Crystal; Symmetry; System; Functional; Remark; Result
inverse Heusler Mn2CoGa; -; Mn-site Mo (MoMn) (next to 4 Co and 4 Mn), 1 in 16; r2SCAN meta-GGA; doubtful; substitution energy E_sub 0.65 eV
La2RhPdGe4; Pm; -; r2SCAN meta-GGA; -; "a 4.395 Å; lattice constant b 4.395 Å; c lattice constant 8.927 Å"
CdInPSe (11-20); R3m; 6.3 Å film; r2SCAN meta-GGA; -; E_vac − E_CBM 4.11 eV
Sc4Ge2O (100); I4/mmm; 6.2 Å film; r2SCAN+rVV10; -; DOS near EF (about ±0.2 eV) 0.901 states/eV per atom
AlTaSeS3; C2/m; -; r2SCAN+D3(BJ); -; ΔHf -1.08 eV/atom
SrCo2GeP; I4mm; -; PET-OMat-S (machine-learned potential); -; ΔHf -0.65 eV/atom
In3N2P; P1; N-site O (ON) (site 3 of 4), 1 in 8; MACE-MPA-0 (machine-learned potential); -; substitution energy E_sub -2.71 eV
α-Ta2C; -; Ta-site Lu (LuTa), 1 in 18; HSE06 hybrid DFT; -; substitution energy E_sub 1.57 eV
TlHfS2Cl (001); P21/m; 8.4 Å film; MS1; -; E_vac − E_CBM 4.40 eV
TiTa4; R-3m; Nb substituting for Ti, 1 in 7; r2SCAN meta-GGA; -; DOS near EF (about ±0.4 eV) 1.399 states/eV per atom
Ga3Al2P5; C2; (100) surface, 17.2 Å film; HSE06 hybrid DFT; -; calculated energy band gap 1.95 eV
hollandite KCr4O8; -; neutral vacancy on the Cr sublattice (VCr), 26-atom cell, from the pure elements; r2SCAN+rVV10; doubtful: it includes the strain energy of another functional's geometry; energy of formation 7.78 eV
RbGaP (010); C2/m; 7.9 Å film; HSE06 hybrid DFT; -; "mean nearest-neighbour distance 2.648 Å; film thickness measured between the outermost atomic centers 7.120 Å; shortest nearest-neighbor distance 2.285 Å"
Co4Pt3Pd2Ni (110); P4/mmm; 7.5 Å film; r2SCAN meta-GGA; -; calculated energy band gap 0.00 eV
AgHg2InS4 (010); Cm; 10.3 Å film; HSEsol; -; E_vac − E_CBM 4.57 eV
Ti2WCu; P4/mmm; (110) surface, 4.5 Å film; HSE06 hybrid DFT; -; DOS near EF (about ±0.2 eV) 0.641 states/eV per atom
YZnSbO (100); P4/nmm; 4.0 Å film; DFT (PBEsol); -; E_vac − E_CBM 3.14 eV
IrPdPtAgO6; R3; -; MS1; -; ΔHf -0.31 eV/atom
V3Al; Cmmm; neutral V vacancy (next to 14 V), 36-atom cell; HSE06 hybrid DFT; -; DOS near EF (about ±0.4 eV) 0.773 states/eV per atom
WMo2Se2Te4; P3m1; Te-site P (PTe) (site 2 of 4), 1 in 28; HSE06 hybrid DFT; -; "calculated gap between the highest occupied and lowest unoccupied levels 0.499 eV; total magnetization of the cell 1 μB; largest local magnetic moment (spin contribution) 0.196 μB"
PtGeTe (010); Pca21; 12.6 Å film; HSE03; doubtful: it includes the strain energy of another functional's geometry; γ_surf 0.57 J/m^2
W5Mo; P4/mmm; -; HSE06 hybrid DFT; -; calculated energy band gap 0.00 eV
ordered W0.5Mo0.5Ge2 (010); Cmmm; 4.1 Å film; DFT (PBEsol); -; calculated energy band gap 0.00 eV
Co4Pt5Cu; P4/mmm; -; r2SCAN meta-GGA; -; "DOS near EF (about ±0.2 eV) 0.699 states/eV per atom; spin polarization near EF -56.62 %; largest local magnetic moment (spin contribution) 2.186 μB"